Calculated properties

1. amorphous SiBCN containing 8 atomic percent hydrogen (modeled as Si<sub>28</sub>B<sub>24</sub>N<sub>54</sub>C<sub>8</sub>H<sub>10</sub>), reaction B-C + HBr → B-Br + H-C of one molecule with one B-C bond, at one 1.72 Å bond picked for a low transition state, with the attacked B bonded to 1 N and 2 C, and the leaving C to 4 B at angles of 87°, 109° and 119° to the bond, in the product: r2SCAN+rVV10 (remark: the glass is a bond-switching model; the molecule splits at another bond first) Bader charge of the attacked B 1.96 e, Bader charge of the leaving C -1.99 e, Bader charge of the molecule's Br -0.56 e, Bader charge of the transferred H 0.02 e